Relaxed structures from a DFT study of a Ga vacancy near the interface of pseudomorphic Al0.5Ga0.5N on GaN(0001)

They can include metastable forms and reference structures, such as a clean host or a free molecule. Learned potentials proposed many of the starting structures, and made any amorphous part.

A periodic cell (Al80Ga239N320, charge +2, net moment 1 μB), relaxed in HSE06:
639
Lattice="12.7344 11.0283 0 -12.7344 11.0283 0 0 0 25.6158" pbc="T T T"
N 0.002 1.841 0.723
N -4.778 4.594 0.68
N -1.589 4.597 0.72
N 1.59 4.596 0.678
N 4.777 4.598 0.727
N -6.369 7.351 0.68
N -3.181 7.353 0.721
N 0 7.351 0.679
N 3.186 7.354 0.729
N 6.364 7.351 0.686
N -11.141 10.112 0.727
N -7.961 10.109 0.682
N -4.773 10.111 0.725
N -1.592 10.107 0.679
N 1.595 10.109 0.727
N 4.772 10.106 0.686
N 7.959 10.109 0.731
N 11.14 10.108 0.684
N -9.553 12.868 0.679
N -6.366 12.869 0.727
N -3.186 12.865 0.684
N 0.003 12.866 0.728
N 3.181 12.863 0.684
N 6.368 12.866 0.729
N 9.548 12.865 0.682
N -4.778 15.622 0.685
N -1.59 15.624 0.73
N 1.59 15.621 0.684
N 4.777 15.624 0.727
N -3.183 18.381 0.731
N -0.002 18.379 0.684
N 3.185 18.382 0.727
Ga -3.188 3.674 1.33
Ga 0.005 3.68 1.344
Ga 3.178 3.673 1.333
Ga -4.781 6.431 1.33
Ga -1.588 6.436 1.342
Ga 1.587 6.43 1.335
Ga -9.546 9.194 1.347
Ga -6.373 9.188 1.333
Ga -3.18 9.193 1.343
Ga -0.005 9.187 1.334
Ga 6.362 9.187 1.339
Ga -7.965 11.946 1.334
Ga -1.598 11.944 1.333
Ga 1.596 11.949 1.349
Ga 4.77 11.943 1.338
Ga 11.138 11.946 1.333
Ga -11.137 11.952 1.346
Ga -4.772 11.95 1.348
Ga 7.964 11.95 1.348
Ga -6.363 14.707 1.349
Ga -3.19 14.702 1.337
Ga 0.004 14.707 1.349
Ga 3.178 14.702 1.334
Ga 6.372 14.708 1.347
Ga -4.781 17.458 1.338
Ga 1.587 17.459 1.335
Ga 4.78 17.465 1.347
Ga -0.004 20.216 1.335
Ga 4.78 6.435 1.351
Ga 3.188 9.192 1.353
Ga 9.556 9.193 1.35
Ga -1.587 17.465 1.351
N -3.189 3.676 3.292
N -0.001 3.678 3.3
N 3.179 3.676 3.295
N -4.782 6.433 3.292
N -1.595 6.435 3.299
N 1.587 6.433 3.299
N 4.772 6.436 3.311
N -9.552 9.193 3.303
N -6.373 9.191 3.294
N -3.187 9.193 3.3
N -0.005 9.191 3.299
N 3.182 9.192 3.314
N 6.36 9.19 3.305
N 9.548 9.191 3.308
N -7.965 11.949 3.297
N -1.599 11.948 3.295
N 1.59 11.947 3.309
N 4.77 11.944 3.303
N 7.958 11.948 3.306
N 11.138 11.947 3.295
N -11.143 11.95 3.303
N -4.779 11.951 3.305
N -6.37 14.708 3.307
N -3.192 14.706 3.3
N -0.003 14.707 3.306
N 3.178 14.704 3.297
N 6.365 14.706 3.304
N -4.782 17.461 3.301
N -1.595 17.464 3.308
N 1.586 17.461 3.296
N 4.773 17.463 3.303
N -0.005 20.218 3.296
Ga -0.004 1.838 3.926
Ga -4.777 4.597 3.929
Ga -1.597 4.595 3.924
Ga 1.589 4.593 3.931
Ga 4.77 4.593 3.932
Ga -6.371 7.355 3.929
Ga -3.19 7.353 3.924
Ga -0.006 7.352 3.926
Ga 3.178 7.351 3.934
Ga 6.365 7.352 3.936
Ga -11.146 10.111 3.928
Ga -7.962 10.112 3.932
Ga -4.783 10.111 3.927
Ga -1.599 10.112 3.927
Ga 1.586 10.109 3.933
Ga 4.773 10.109 3.94
Ga 7.956 10.11 3.931
Ga 11.141 10.111 3.932
Ga -9.554 12.868 3.934
Ga -6.374 12.869 3.933
Ga -3.19 12.869 3.933
Ga -0.008 12.868 3.926
Ga 3.181 12.87 3.93
Ga 6.365 12.868 3.928
Ga 9.55 12.868 3.93
Ga -4.781 15.625 3.939
Ga -1.598 15.625 3.93
Ga 1.589 15.626 3.931
Ga 4.771 15.625 3.927
Ga -3.189 18.38 3.933
Ga -0.003 18.383 3.933
Ga 3.179 18.382 3.928
N -0.007 1.838 5.887
N -4.781 4.597 5.889
N -1.6 4.595 5.885
N 1.586 4.592 5.892
N 4.767 4.597 5.896
N -6.375 7.356 5.889
N -3.194 7.355 5.885
N -0.011 7.352 5.887
N 3.175 7.354 5.908
N 6.36 7.352 5.901
N -11.149 10.112 5.889
N -7.966 10.114 5.892
N -4.786 10.115 5.889
N -1.604 10.114 5.889
N 1.585 10.11 5.907
N 4.768 10.107 5.915
N 7.952 10.109 5.897
N 11.137 10.11 5.892
N -9.557 12.872 5.896
N -6.377 12.874 5.897
N -3.194 12.871 5.894
N -0.011 12.87 5.89
N 3.178 12.87 5.895
N 6.362 12.868 5.892
N 9.545 12.867 5.891
N -4.787 15.627 5.904
N -1.602 15.626 5.894
N 1.585 15.626 5.893
N 4.769 15.625 5.89
N -3.195 18.38 5.898
N -0.008 18.382 5.893
N 3.176 18.383 5.889
Ga -3.19 3.677 6.518
Ga -0.01 3.674 6.518
Ga 3.178 3.678 6.531
Ga -4.785 6.436 6.517
Ga -1.607 6.431 6.514
Ga 1.574 6.426 6.511
Ga 4.771 6.428 6.522
Ga -9.558 9.193 6.52
Ga -6.377 9.194 6.519
Ga -3.199 9.192 6.515
Ga -0.021 9.188 6.507
Ga 3.174 9.188 6.527
Ga 6.369 9.185 6.523
Ga 9.548 9.191 6.522
Ga -11.149 11.949 6.521
Ga 7.955 11.95 6.52
Ga 11.138 11.948 6.519
Ga -7.967 11.95 6.525
Ga -4.788 11.951 6.523
Ga -1.605 11.952 6.517
Ga 1.581 11.959 6.509
Ga 4.771 11.957 6.514
Ga -6.38 14.708 6.535
Ga -3.194 14.708 6.524
Ga -0.01 14.711 6.519
Ga 3.177 14.712 6.518
Ga 6.361 14.709 6.518
Ga -4.784 17.463 6.534
Ga -1.599 17.464 6.523
Ga 1.586 17.466 6.52
Ga 4.768 17.466 6.518
Ga -0.004 20.221 6.52
N -3.194 3.676 8.478
N -0.015 3.674 8.478
N 3.181 3.686 8.496
N -4.79 6.435 8.476
N -1.611 6.432 8.475
N 1.565 6.425 8.472
N 4.766 6.433 8.494
N -9.559 9.193 8.482
N -6.381 9.194 8.479
N -3.205 9.194 8.479
N -0.029 9.19 8.472
N 3.168 9.188 8.544
N 6.368 9.182 8.5
N 9.546 9.19 8.487
N 7.951 11.948 8.486
N 11.134 11.947 8.478
N -11.15 11.951 8.483
N -7.969 11.953 8.486
N -4.792 11.956 8.488
N -1.607 11.954 8.481
N 1.577 11.964 8.482
N 4.769 11.957 8.486
N -6.389 14.717 8.507
N -3.199 14.712 8.487
N -0.013 14.712 8.485
N 3.175 14.707 8.482
N 6.358 14.707 8.483
N -4.796 17.468 8.504
N -1.604 17.466 8.487
N 1.583 17.464 8.481
N 4.764 17.464 8.481
N -0.005 20.22 8.48
Ga -0.01 1.836 9.113
Ga -4.781 4.601 9.107
Ga -1.604 4.594 9.112
Ga 1.573 4.585 9.118
Ga -0.025 7.346 9.105
Ga 3.156 7.298 9.079
Ga 6.348 7.344 9.142
Ga -6.378 7.357 9.108
Ga -3.202 7.353 9.108
Ga -11.15 10.112 9.113
Ga -7.97 10.115 9.112
Ga -4.797 10.116 9.111
Ga -1.623 10.116 9.101
Ga 1.533 10.133 9.052
Ga 4.8 10.129 9.066
Ga 7.966 10.113 9.112
Ga 11.143 10.112 9.109
Ga -9.56 12.871 9.117
Ga -6.385 12.873 9.124
Ga -3.201 12.874 9.111
Ga -0.025 12.88 9.107
Ga 3.175 12.879 9.105
Ga 6.368 12.877 9.111
Ga 9.55 12.87 9.108
Ga -4.789 15.626 9.124
Ga -1.608 15.63 9.114
Ga 1.583 15.631 9.108
Ga 4.766 15.63 9.11
Ga -3.194 18.382 9.118
Ga -0.007 18.385 9.11
Ga 3.173 18.385 9.112
Ga 4.759 4.604 9.153
N -0.013 1.832 11.072
N -4.784 4.597 11.067
N -1.607 4.596 11.073
N 1.577 4.591 11.061
N 4.745 4.654 11.148
N 3.132 7.333 11.088
N 6.32 7.349 11.133
N -6.38 7.358 11.068
N -3.209 7.357 11.068
N -0.029 7.361 11.051
N -11.151 10.11 11.075
N -7.969 10.119 11.071
N -4.801 10.122 11.074
N -1.617 10.121 11.063
N 1.548 10.123 11.076
N 4.774 10.11 11.097
N 7.953 10.109 11.08
N 11.14 10.108 11.068
N -9.558 12.878 11.076
N -6.391 12.891 11.09
N -3.199 12.877 11.073
N -0.019 12.869 11.077
N 3.176 12.865 11.075
N 6.356 12.861 11.081
N 9.547 12.868 11.069
N -4.793 15.632 11.087
N -1.61 15.625 11.078
N 1.585 15.624 11.071
N 4.763 15.622 11.075
N -3.206 18.378 11.084
N -0.009 18.381 11.071
N 3.171 18.381 11.075
Ga 3.151 9.181 11.26
Ga -3.194 3.678 11.71
Ga -0.012 3.672 11.705
Ga 3.153 3.682 11.726
Ga -4.796 6.435 11.708
Ga -1.617 6.434 11.701
Ga -9.557 9.195 11.701
Ga -6.388 9.194 11.71
Ga -3.215 9.193 11.69
Ga -0.053 9.173 11.679
Ga 6.386 9.186 11.71
Ga 9.56 9.19 11.697
Ga 11.137 11.944 11.711
Ga -11.15 11.95 11.702
Ga -7.976 11.953 11.718
Ga -4.797 11.961 11.703
Ga -1.619 11.953 11.704
Ga 1.576 11.971 11.678
Ga 4.766 11.963 11.702
Ga 7.964 11.955 11.696
Ga -6.392 14.728 11.726
Ga -3.202 14.709 11.717
Ga -0.012 14.717 11.692
Ga 3.173 14.714 11.71
Ga 6.362 14.714 11.693
Ga -4.791 17.458 11.726
Ga -1.599 17.465 11.7
Ga 1.582 17.465 11.71
Ga 4.766 17.468 11.699
Ga -0.003 20.218 11.711
Ga 1.522 6.409 11.789
Ga 4.702 6.489 11.796
N 1.38 6.319 13.647
N -3.198 9.212 13.647
N 1.622 11.953 13.644
N -0.005 3.645 13.654
N -3.228 3.658 13.677
N 3.134 3.66 13.69
N -4.835 6.416 13.676
N -1.629 6.459 13.653
N -9.523 9.206 13.657
N -6.415 9.175 13.679
N -0.089 9.167 13.653
N 6.403 9.181 13.683
N 9.605 9.196 13.655
N -7.998 11.937 13.686
N -1.636 11.933 13.679
N 4.742 11.904 13.679
N 11.102 11.912 13.68
N -11.117 11.957 13.658
N -4.767 11.985 13.659
N 7.992 11.969 13.658
N -3.23 14.695 13.687
N 0.025 14.728 13.652
N 3.149 14.668 13.681
N 6.388 14.726 13.651
N -6.384 14.779 13.684
N 1.56 17.437 13.679
N -4.82 17.45 13.695
N -1.563 17.476 13.657
N 4.793 17.475 13.655
N -0.024 20.193 13.68
N 4.681 6.614 13.919
Al 1.546 4.601 14.229
Al -0.021 7.302 14.23
Ga -0.007 1.82 14.277
Al -4.779 4.603 14.259
Ga -1.594 4.598 14.259
Ga 4.704 4.599 14.343
Al -6.385 7.354 14.262
Ga -3.22 7.353 14.273
Al 6.426 7.391 14.331
Ga -11.137 10.107 14.278
Al -7.97 10.112 14.265
Ga -4.808 10.123 14.275
Al -1.674 10.11 14.255
Ga 8.051 10.133 14.288
Al 11.162 10.103 14.266
Al -9.566 12.863 14.266
Ga -6.389 12.888 14.282
Al -3.207 12.875 14.266
Ga -0.043 12.908 14.277
Al 3.185 12.864 14.275
Ga 6.406 12.907 14.283
Al 9.563 12.875 14.262
Al -4.791 15.628 14.281
Ga -1.601 15.631 14.281
Al 1.591 15.624 14.263
Ga 4.77 15.63 14.278
Ga -3.167 18.377 14.286
Al 0.003 18.376 14.264
Ga 3.18 18.384 14.277
Al 5.083 10.23 14.376
Ga 1.252 10.256 14.364
N 3.805 7.573 14.556
N 3.467 7.375 15.932
N 1.572 4.55 16.138
N -0.024 7.337 16.136
N -1.616 10.085 16.148
N 0.032 1.845 16.236
N -4.805 4.578 16.155
N -1.558 4.611 16.222
N -6.4 7.333 16.158
N 6.417 7.341 16.198
N -3.155 7.37 16.231
N -11.109 10.121 16.235
N -7.99 10.088 16.16
N -4.746 10.124 16.232
N 1.648 10.103 16.195
N 4.793 10.112 16.166
N 8.013 10.132 16.239
N 11.123 10.088 16.161
N -9.58 12.84 16.162
N -3.21 12.842 16.16
N 3.162 12.841 16.159
N 9.527 12.849 16.157
N -6.332 12.875 16.237
N 0.042 12.868 16.226
N 6.406 12.886 16.232
N -4.795 15.599 16.174
N -1.554 15.632 16.236
N 1.564 15.597 16.157
N 4.807 15.637 16.233
N -3.126 18.396 16.239
N -0.021 18.357 16.159
N 3.216 18.393 16.234
N 4.824 4.58 16.271
Ga 1.592 6.396 16.662
Al 3.247 9.189 16.727
Ga 3.174 3.65 16.815
Ga -3.186 3.675 16.801
Al 0.005 3.67 16.788
Ga -4.785 6.43 16.806
Al -1.588 6.428 16.786
Al 4.896 6.386 16.798
Al -9.542 9.19 16.803
Ga -6.378 9.183 16.807
Al -3.185 9.188 16.8
Ga -0.03 9.152 16.816
Al 9.586 9.19 16.814
Al -11.134 11.943 16.803
Ga -7.966 11.935 16.809
Al -4.767 11.943 16.804
Ga -1.602 11.937 16.809
Ga 11.142 11.94 16.809
Al 1.615 11.966 16.815
Ga 4.781 11.981 16.835
Al 7.985 11.959 16.811
Al -6.339 14.683 16.819
Ga -3.18 14.69 16.815
Al 0.014 14.706 16.806
Ga 3.179 14.71 16.811
Al 6.381 14.719 16.806
Ga -4.723 17.44 16.836
Al -1.563 17.459 16.808
Ga 1.591 17.455 16.808
Al 4.783 17.466 16.803
Ga 0.003 20.209 16.81
Ga 6.423 9.174 16.854
N 3.237 9.187 18.614
N 0.043 3.699 18.681
N 1.606 6.429 18.653
N -1.543 6.453 18.677
N 4.828 6.454 18.67
N -9.511 9.206 18.696
N -3.14 9.209 18.689
N -0.017 9.172 18.749
N 9.596 9.207 18.702
N -11.102 11.964 18.695
N -4.733 11.963 18.695
N 1.64 11.954 18.688
N 8.001 11.967 18.698
N -6.317 14.719 18.705
N 0.044 14.713 18.694
N 6.407 14.721 18.695
N -1.546 17.475 18.699
N 4.815 17.477 18.695
N -3.208 3.659 18.758
N 3.163 3.652 18.763
N -4.799 6.414 18.761
N -6.392 9.169 18.763
N 6.354 9.173 18.779
N -7.983 11.926 18.765
N -1.613 11.923 18.76
N 4.752 11.925 18.768
N 11.118 11.928 18.765
N -3.203 14.679 18.768
N 3.159 14.679 18.763
N -4.786 17.437 18.781
N 1.568 17.437 18.764
N -0.024 20.196 18.766
Ga 0.018 1.845 19.333
Al -4.773 4.592 19.335
Ga -1.574 4.599 19.327
Al 1.6 4.598 19.3
Ga 4.795 4.59 19.334
Al -6.367 7.347 19.336
Al 0.019 7.339 19.297
Ga 3.21 7.347 19.316
Al 6.382 7.343 19.344
Ga -3.164 7.354 19.33
Ga -11.127 10.112 19.339
Al -7.959 10.102 19.337
Ga -4.762 10.11 19.337
Al -1.593 10.103 19.335
Ga 1.62 10.099 19.32
Al 4.779 10.098 19.327
Al 11.15 10.107 19.341
Al -9.551 12.856 19.338
Ga -6.352 12.862 19.343
Al -3.183 12.857 19.339
Ga 0.014 12.865 19.341
Al 3.185 12.863 19.344
Ga 6.39 12.874 19.348
Al 9.557 12.866 19.338
Al -4.766 15.611 19.349
Ga -1.573 15.623 19.343
Al 1.593 15.617 19.339
Ga 4.791 15.628 19.341
Al 0.005 18.374 19.34
Ga 3.199 18.383 19.339
Ga 7.99 10.12 19.355
Ga -3.155 18.383 19.352
N -4.805 4.573 21.224
N 1.564 4.586 21.196
N -6.396 7.33 21.225
N -0.016 7.325 21.192
N 6.34 7.329 21.227
N -7.989 10.088 21.227
N -1.616 10.084 21.221
N 4.741 10.082 21.212
N 11.114 10.089 21.23
N -9.58 12.847 21.226
N -3.21 12.841 21.227
N 3.154 12.842 21.227
N 9.521 12.846 21.226
N -4.801 15.6 21.235
N 1.563 15.599 21.227
N -0.028 18.358 21.23
N 0.037 1.858 21.291
N -1.555 4.613 21.284
N 4.813 4.614 21.288
N -3.143 7.368 21.287
N 3.224 7.369 21.269
N -11.107 10.126 21.296
N -4.738 10.124 21.294
N 1.638 10.118 21.273
N 7.996 10.126 21.304
N -6.331 12.881 21.299
N 0.039 12.877 21.293
N 6.402 12.88 21.299
N -1.553 15.637 21.299
N 4.81 15.638 21.296
N -3.144 18.397 21.305
N 3.219 18.396 21.296
Ga -3.186 3.672 21.864
Al 0.014 3.683 21.854
Ga 3.176 3.673 21.856
Ga -4.778 6.427 21.863
Al -1.574 6.436 21.853
Ga 1.591 6.426 21.858
Al 4.788 6.434 21.866
Al -9.541 9.192 21.869
Ga -6.372 9.183 21.866
Al -3.172 9.19 21.864
Ga 0.001 9.175 21.853
Al 3.197 9.187 21.866
Ga 6.362 9.182 21.868
Al 9.566 9.193 21.877
Ga -7.965 11.939 21.868
Al -4.764 11.947 21.87
Ga -1.595 11.936 21.869
Al 1.605 11.943 21.866
Ga 4.77 11.937 21.868
Ga 11.14 11.944 21.867
Al -11.132 11.95 21.866
Al 7.972 11.952 21.875
Al -6.356 14.704 21.87
Ga -3.185 14.693 21.873
Al 0.013 14.703 21.871
Ga 3.179 14.697 21.871
Al 6.378 14.708 21.87
Ga -4.776 17.452 21.873
Al -1.577 17.461 21.874
Ga 1.588 17.454 21.869
Al 4.786 17.464 21.869
Ga -0.003 20.211 21.87
N -1.548 6.455 23.748
N -3.212 3.658 23.82
N 0.042 3.7 23.75
N 3.152 3.659 23.814
N -4.804 6.413 23.819
N 1.564 6.415 23.813
N 4.812 6.455 23.758
N -9.513 9.21 23.762
N -6.398 9.17 23.822
N -3.144 9.21 23.757
N -0.027 9.168 23.811
N 3.223 9.207 23.756
N 6.335 9.17 23.823
N 9.589 9.21 23.767
N -7.99 11.928 23.823
N -1.621 11.925 23.823
N 4.744 11.923 23.822
N 11.113 11.929 23.823
N -11.105 11.968 23.759
N -4.737 11.967 23.762
N 1.631 11.961 23.758
N 7.997 11.967 23.765
N -6.33 14.725 23.762
N -3.214 14.683 23.827
N 0.039 14.721 23.763
N 3.153 14.681 23.825
N 6.405 14.723 23.762
N -4.807 17.442 23.827
N 1.561 17.44 23.825
N -1.553 17.479 23.766
N 4.814 17.48 23.761
N -0.031 20.198 23.825
Ga 0.01 1.844 24.387
Al -4.775 4.593 24.398
Ga -1.58 4.6 24.383
Al 1.592 4.594 24.395
Ga 4.782 4.598 24.39
Al -6.367 7.35 24.398
Al 0.001 7.349 24.395
Al 6.366 7.349 24.402
Ga -3.173 7.354 24.385
Ga 3.193 7.354 24.393
Ga -11.134 10.113 24.391
Al -7.96 10.107 24.399
Ga -4.767 10.111 24.39
Al -1.591 10.104 24.395
Ga 1.601 10.108 24.391
Al 4.774 10.105 24.403
Ga 7.967 10.112 24.395
Al 11.143 10.108 24.402
Al -9.552 12.865 24.396
Ga -6.36 12.869 24.392
Al -3.185 12.862 24.402
Ga 0.009 12.866 24.392
Al 3.182 12.861 24.401
Ga 6.375 12.869 24.393
Al 9.552 12.865 24.4
Al -4.777 15.62 24.402
Ga -1.583 15.624 24.395
Al 1.591 15.62 24.402
Ga 4.784 15.626 24.392
Ga -3.174 18.383 24.396
Al 0 18.378 24.402
Ga 3.192 18.383 24.392
